DFT results

When SrPd2Si2 in No. 129 (+1.12% shear strain between [001] and [110]) is calculated with AM05, the computed bandgap energy is 0.00 eV.

When Mg4Hf4Cu3AgZn4 in No. 215 is calculated with DFT-LDA (remark: doubtful), the density of states within about 0.4 eV of the Fermi energy is 0.379 states/eV per atom.

When A15 V3Ir is calculated with optB86b-vdW (remark: doubtful), the density of states within about 0.2 eV of the Fermi energy is 0.742 states/eV per atom.

When C16H15 in No. 2 (at 2 GPa) is calculated with r2SCAN+D4, the volume per atom is 7.7 A^3/atom.

When RuAg4Cu5 in No. 156 is calculated with MS-PBEl, the magnetic moment is 0.08 μ_B/atom.

When Nb2Co3Ge in No. 194 is calculated with HISS, the computed bandgap energy is 0.00 eV.

When RbYCl2Br2 in No. 160 is calculated with PET-OMat-S (machine-learned potential), the frequency of the lowest Γ-point optical mode (negative values denote imaginary frequencies) is 36.61 cm^-1.

We ran GGA-PBEsol on Zn3S2Se in No. 186 (at 2 GPa) and found that its volume change is -2.552 %.

We ran GGA-PBEsol on Hf2RuPdP2 in Fdd2 and found that its volume per atom is 17.3 A^3/atom.

We ran revTPSS on LaFe2AlO6 in No. 123 and found that its density of states within about 0.2 eV of the Fermi energy is 0.410 states/eV per atom, its spin polarization near the Fermi level is -39.95 % and its max. atomic spin moment ms is 2.696 Bohr magnetons.

We ran HSE06 hybrid DFT on ZrTa3Si3Ge in Pm and found that its computed bandgap energy is 0.00 eV.

We ran vdW-DF2 on Ba2CoCuN2 in No. 47 and found that its density of states within about 0.4 eV of the Fermi energy is 0.515 states/eV per atom and its max. atomic spin moment ms is 1.041 Bohr magnetons.